First-principles data

Task: estimate the r²SCAN with a full core hole result for an O atom (neighbours Zn at 1.98 Å (which has 5 O), In at 2.05 Å (5 O), In at 2.14 Å (6 O), In at 2.21 Å (6 O)) in non-crystalline In–Ga–Zn oxide with [In]:[Ga]:[Zn] = 1:3:2 (defect-free, quenched sample 6, 1 eV broadening, energy scale calibrated to ZnO's measured peak) (remark: not checked against measurements; a learned potential made the glass).
Answer: peak cross-section of the O K-edge absorption (1st of 3 peaks) 1.04 Mb, peak cross-section of the O K-edge absorption (2nd of 3 peaks) 0.70 Mb and peak cross-section of the O K-edge absorption (3rd of 3 peaks) 0.85 Mb

Task: estimate the optB86b-vdW on r²SCAN geometries result for a Re-for-Ti substitution (ReTi) in N2TaTi in I4_1/amd (an ordered alloy) (remark: not checked against measurements).
Answer: solution energy (against bulk Re and bulk Ti) 5.05 eV

Task: estimate the DD-RSH-CAM result for Mo in an interstitial position (Mo(i)) in alpha-quartz GeO2 (remark: a lower state may be missing; less sure for a partly filled d or f shell; the host's gap may be too wide; this method missed its lab check).
Answer: transition level above valence band (+1/0) 5.03 eV, transition level below conduction band (+1/0) 3.35 eV and transition level below conduction band (0/-2) 1.58 eV

Task: estimate the r²SCAN with HSE06 band edges result for a Cu-for-Ti substitution (CuTi) in tetragonal BaO3Ti (remark: the perfect host is probably unstable at 0 K; this method missed its lab check).
Answer: highest stable charge 1 e

Q: What does HSE06-D3(BJ)//r²SCAN+rVV10 give for the reaction La(acnac)3* + 3 H* (on O) → La vacancy holding 3 H + La(acnac)3(g) (acnac = 4-iminopent-2-en-2-olate) at a top La atom (originally bonded to 6 O) on pristine (0001) facet of h-La2O3 (1.20 nm² cell) (remark: not checked against measurements; a state may be metastable; crowded by its periodic images)?
A: The desorption energy of the etch product is 4.58 eV.

Task: estimate the DD-RSH-CAM result for a Co-for-Al substitution (CoAl) in luzonite Ga0.75Al0.25As (an ordered alloy) (remark: a further charge may be stable; this method missed its lab check).
Answer: highest stable charge 0.00 e and lowest stable charge -1 e

Task: estimate the r²SCAN on r²SCAN+rVV10 geometries result for a surface F atom (bonded to Al, and to Al of the adsorbate; 0.1 Å below the adsorbate-free surface's top heavy atom; one of 2 alike) beside intact adsorbed AlCl3 on AlN(0001) with 3/4 ML of F (1 ML = one per top-layer Al atom) (coverage 1.00 per nm²) (remark: the slab has an unscreened polarization field; partly dissociated, with a bond stretched by over 18%; at best metastable, as a reacted form is lower; a bond of the surface opens).
Answer: Bader charge of F (ground state) -0.89 e and Bader charge of F (with the core hole, counting its charge) -0.08 e

Q: What does r²SCAN with semicore states give for an In atom (bonded to 6 O at 2.11 to 2.26 Å) in non-crystalline In–Ga–Zn oxide with [In]:[Ga]:[Zn] = 10:1:1 (defect-free, quenched sample 7) (remark: such values missed their lab check, which had only other elements; a learned potential made the glass)?
A: The quadrupole coupling C_Q of ¹¹⁵In is -113 MHz.

Q: What does DFT (r2SCAN) give for Ca on Y's site next to interstitial H in cubic Y2O3 in Ia-3 (charge 0, C1 symmetry, local vibrational mode: the 2nd highest of 3, a bend or wag of H across its bond to O)?
A: The isotope shift of the harmonic wavenumber (D in place of the defect's H) is -251.4 cm-1, the harmonic H/D wavenumber ratio (D in place of the defect's H) is 1.366 and the isotope shift of the harmonic wavenumber (¹⁸O in place of ¹⁶O at an O 0.98 Å from the defect's H) is -1.2 cm-1.

Task: estimate the r²SCAN+rVV10//rev-vdW-DF2 result for the reaction Rh(acac)(cod)* + O* → Rh(cod)* + CH3C(O)2CHC(CH3)O* on Rh(100) (acac: acetylacetonate, cod: 1,5-cyclooctadiene) (remark: the same calculation in rev-vdW-DF2 missed its lab check; only an estimate, as no saddle converged).
Answer: activation barrier from the separately adsorbed reactants 0.93 eV

Task: estimate the HSE06-D3(BJ)//r²SCAN+rVV10 with a ωB97M-V cluster correction result for the etch step (*Si)CH3 + *Si-H → *Si-*Si + CH4(g) (CH4 leaving, with a neighbour's H; once the site has reacted with 2 H2) on 4H-SiC(000-1), with one H on each top C atom (0.98 nm² cell) (remark: r2SCAN+rVV10 missed its lab check on barriers; on the hexagonally stacked one of this polytype's two terraces).
Answer: activation barrier 1.74 eV

Task: estimate the PBEsol on rescaled r²SCAN geometries result for the Cu-C pair (Cu on Co's site and interstitial C) in Co in Fm-3m (108-site supercell) (remark: not checked against measurements; only an order of magnitude, with no vibrational entropy).
Answer: log10 of the equilibrium pairing constant (the pairs' concentration over the product of the lone atoms', all per host atom, in dilute solution at 100 °C) 1.5 and log10 of the equilibrium pairing constant (the pairs' concentration over the product of the lone atoms', all per host atom, in dilute solution at 400 °C) 1.3

Q: What does binary-encounter-Bethe (BEB) theory on G0W0 levels//ωB97X-D3(BJ) give for gaseous ZnEt(nPr) (name: ethyl(propyl)zinc) (remark: not checked against measurements)?
A: The total electron-impact ionization cross section at 70 eV is 18.3 Å², the total electron-impact ionization cross section at 100 eV is 17.9 Å², the total electron-impact ionization cross section at 200 eV is 14.6 Å², the total electron-impact ionization cross section at 500 eV is 8.92 Å² and the total electron-impact ionization cross section at 1000 eV is 5.54 Å².

Q: What does DD-PBE0 on HSE06 geometries give for In on Ga's site next to a vacancy of Ga in beta-Ga2O3 in C2/m (charge -2, spin 1/2, on the Ga site with 4 O at a mean 1.84 Å and the Ga site with 6 O at a mean 2.00 Å, about Cs symmetry, nucleus: Ga with 6 O at 1.91 to 2.11 Å, 1.97 Å from the atom with the most spin, mean of 2 alike) (remark: the isotropic part lacks core polarization)?
A: The isotropic ⁶⁹Ga hyperfine coupling a is -84.4 MHz and the axial ⁶⁹Ga hyperfine coupling b (A∥ = a + 2b) is -0.69 MHz.

Task: estimate the LAK + Landauer transport result for Mg substituting for Al at the Σ5 (310)[001] symmetric tilt grain boundary in L12 Al3Sc (1.89 solute atoms per nm²) (remark: the same calculation in r2SCAN missed its lab check on pure metals' clean boundaries; may not be converged).
Answer: specific resistance added to the clean boundary's 0.010 fΩ m², specific resistance 1.82 fΩ m², mean electron reflection probability 51.2 % and Landauer conductance per area 0.2818 ×10¹⁵ S/m²

Task: estimate the DFT (r2SCAN) result for cleavage through a sheet of Li on Ir sites in the (111) plane of Ir in Fm-3m (3.91 Li per nm² or 1 per 4 primitive cells of the plane, neutral cell, cut between atomic planes 2.22 Å apart).
Answer: rigid separation energy (rigidly separated, far apart) 5.214 J/m²

Q: What does HSE06 (partly with r²SCAN force constants) + T-matrix and Boltzmann transport give for a Re-for-Ga substitution (ReGa) in GaN (charge +2, 2 unpaired electrons, no free-carrier scattering, 1e20 defects/cm³) (remark: the same calculation in r2SCAN missed its lab check on dopants that give free carriers; leaves out scattering by the defect's spin or reorientation; from a small supercell, whose images affect the defect strongly)?
A: The mean phonon-defect scattering rate from the mass change alone (1 THz) is 0.14 ns⁻¹, the mean phonon-defect scattering rate from the mass change alone (1.5 THz) is 0.86 ns⁻¹, the mean phonon-defect scattering rate from the mass change alone (2 THz) is 3.8 ns⁻¹, the mean phonon-defect scattering rate from the mass change alone (3 THz) is 72 ns⁻¹, the mean phonon-defect scattering rate from the mass change alone (4 THz) is 89 ns⁻¹ and the mean phonon-defect scattering rate from the mass change alone (6 THz) is 34 ns⁻¹.

Q: What does HSE06 ΔSCF on HSE06+D3(BJ) geometries give for an S atom (bonded to 3 Mo at 2.35 to 2.36 Å; 3.2 Å from the defect's centre; 1.5 Å into the monolayer MoS2 from the other interface) at an S vacancy (charge 0; 1.5 Å into the monolayer MoS2 from the interface) in a stack of amorphous HfO2 on monolayer MoS2 (remark: atoms' shifts narrowly missed their lab check; one small model of the interface)?
A: The core-level S 2p binding-energy shift (relative to the mean line inside the monolayer MoS2 without the defect) is -0.14 eV.

Q: What does optB88-vdW//rev-vdW-DF2 give for Zr(CH2)(CH3)Cp2 adsorbed on Al-terminated D023-ZrAl3(110) (remark: the same calculation in rev-vdW-DF2 missed its lab check)?
A: The formation energy (against Zr(s), CH4(g) and H2(g)) is 9.41 eV.

Task: estimate the r²SCAN + T-matrix and Boltzmann transport result for a Ba-for-In substitution (BaIn) in bixbyite In2O3 (S6-symmetric In site, charge -1, no free-carrier scattering, 1e20 defects/cm³) (remark: this method missed its lab check on dopants that give free carriers; the defect's scattering is probably a little low).
Answer: lattice thermal conductivity at 300 K (free paths limited by boundaries to 20 nm) 3.35 W/(m K), lattice thermal conductivity at 300 K (free paths limited by boundaries to 100 nm) 5.14 W/(m K) and lattice thermal conductivity at 300 K (free paths limited by boundaries to 1000 nm) 7.97 W/(m K)

Q: What does DFT (r2SCAN) give for Hf0.5Zr0.5O2 (polar orthorhombic, No. 29) doped with Sr and Ta on 6.25% and 12.5% of the cation sites respectively (stress-free, one quasi-random Hf13Zr13Ta4Sr2O64 cell, uniform polarization reversal with the polar and spacer layers swapping roles) (remark: the same calculation in r2SCAN+rVV10 missed its lab check; another path to the same state is lower; real films switch at far lower fields)?
A: The intrinsic coercive field from the path's steepest slope (forward) is 6.6 MV/cm and the intrinsic coercive field from the path's steepest slope (backward) is 10.5 MV/cm.

Task: estimate the transition-state theory on PBEsol with r²SCAN+rVV10's prefactor result for Pd/Zn(0001) (single adatom, B step, triangular microfacet) (remark: the same calculation in r2SCAN+rVV10 missed its lab check on barriers; the adatom is metastable, as it's lower once it enters or rearranges the surface).
Answer: rate per path of descending the step by a hop (25 °C) 18000 s⁻¹, rate per path of descending the step by a hop (100 °C) 730000 s⁻¹, rate per path of descending the step by a hop (250 °C) 4.9e+07 s⁻¹ and rate per path of descending the step by a hop (400 °C) 5.1e+08 s⁻¹

Task: estimate the PBEsol on r²SCAN geometries result for In_Ru in a-Ru72B28 (mean over sites) (remark: not checked against measurements; a learned potential made the glass; only 1 site gave a value; sites were chosen for an easy hop of the host's atom).
Answer: barrier to hop into a neighbouring Ru vacancy 0.33 eV

Q: What does r²SCAN+rVV10//rev-vdW-DF2 give for the reaction CH2CCHC* → CHCCHC* + H* on Al/Ru-terminated RuAl(110) (remark: not checked against measurements; the slab's lower magnetic state isn't used)?
A: The reaction energy (each species adsorbed separately) is -0.48 eV.